Q: What does HSE06 give for the (103) surface of Y2ScN3 in Immm (ending in Y2ScN3 over Y2ScN3, from the bulk band edges)?
A: The ionisation energy is 3.7 eV.

Q: What does r²SCAN give for the (101) surface of marcasite-type FeSe2 in Pnnm (ending in Se over Fe, from the bulk band edges)?
A: The ionisation energy is 5.0 eV.

Q: What does HSE06 give for a (010)-oriented AuSeO3 surface in P-1 (Se termination above O, from the bulk band edges)?
A: The ionisation energy is 6.7 eV.

Task: estimate the r²SCAN result for the (10-10) surface of Ba2Mg12Sn7 in P-3 (ending in Mg over MgSn, from the bulk band edges).
Answer: ionisation energy 3.8 eV